First-principles data

Task: estimate the HSE06 hybrid DFT result for ZnAl2Te4 (I-4).
Answer: theoretical direct band gap 2.52 eV and theoretical band gap including spin-orbit coupling 2.23 eV

Task: estimate the r2SCAN meta-GGA result for Pt32O (Pm-3m) (no spin).
Answer: V/N 15.2 Å³ per atom

Q: What does r2SCAN+rVV10 give for Ca4Bi2O9 (P-3c1)?
A: The magnetization M is 0.00 Bohr magnetons per atom.

Task: estimate the r2SCAN+rVV10 result for γ-Bi2MoO6.
Answer: shear modulus of elasticity 51 GPa and Young's modulus 118 GPa

Task: estimate the r2SCAN+rVV10 result for Tl2SnSb2Te6 (P-31m).
Answer: V/N 34.8 Å³ per atom

Task: estimate the r2SCAN+rVV10 result for SrGa4O7 (C2/c).
Answer: compression modulus 103 GPa

Task: estimate the the study of a defect in DD-RSH-CAM (with r2SCAN+rVV10's lattice and size correction) result for the As_Mo defect in alpha-hafnium molybdate.
Answer: donor ionisation energy E_C − E_D calculated with DD-RSH-CAM 4.11 eV, acceptor charge transition level (CTL) of the defect above E_V in DD-RSH-CAM 3.18 eV and DD-RSH-CAM depth of the defect's deepest level from the nearer band edge 3.18 eV

Q: What does DD-r2SCANH with spin-orbit coupling give for MgInGaO4 (R3m)?
A: The theoretical band-gap energy is 5.03 eV.

Q: What does r2SCAN+rVV10 give for TaNb5C4 (C2/m)?
A: The V/N is 13.0 Å³ per atom.

Task: estimate the r2SCAN meta-GGA result for Ca2Pt4AlSi3 (C222) (no spin).
Answer: theoretical band-gap energy 0.00 eV

Q: What does G0W0 with spin-orbit coupling give for AgVOF4 (P2_1/c)?
A: The theoretical band-gap energy is 3.59 eV.

Q: What does r2SCAN meta-GGA give for V5Al4 (I4/mmm)?
A: The compression modulus is 130 GPa.